Simulation summary

| compound | space group | system | functional | formation enthalpy [eV per atom] |
|---|---|---|---|---|
| monoclinic Ta₃Sb₄ | C2/m, monoclinic | - | r2SCAN+rVV10 | -0.18 |
| Ni6O5(OH)2 | R-3m | - | r2SCAN+U+rVV10 | -1.20 |
| monoclinic Nb₂VO₇ | P2₁/c, monoclinic | - | r2SCAN+U+rVV10 | -2.80 |
| MgMo2Se7 | P21 | - | r2SCAN+rVV10 | -0.71 |
| orthorhombic Al₂RuO₆ | Pbcn, orthorhombic | - | r2SCAN | -2.19 |
| trigonal ScPtGe₂As₅ | P3m1, trigonal | - | r2SCAN+rVV10 | -0.36 |
| MnFeRu2 | Ama2 | - | r2SCAN | 0.00 |
| trigonal In₂HfGeTe₆ | P3, trigonal | - | r2SCAN+rVV10 | -0.46 |
| YInTe3 | Cm | - | r2SCAN+rVV10 | -1.01 |
| trigonal Ti₃Nb₂Mn₇ | P3̄m1, trigonal | - | r2SCAN | -0.04 |
| orthorhombic Sb₃S₄ | Pnma, orthorhombic | nonmagnetic calculation | r2SCAN+rVV10 | -0.26 |
| orthorhombic V₂FeIr | Pccm, orthorhombic | - | r2SCAN | -0.41 |
| rhombohedral GaSi₂Sb | R3̄m, rhombohedral | - | r2SCAN+rVV10 | 0.04 |
| Zr2SiN4 | I41/amd | - | r2SCAN | -1.48 |
| monoclinic ZrSnGe | P2₁/m, monoclinic | - | r2SCAN | -0.48 |
| trigonal Nb₅S₈ | P312, trigonal | - | r2SCAN+rVV10 | -1.33 |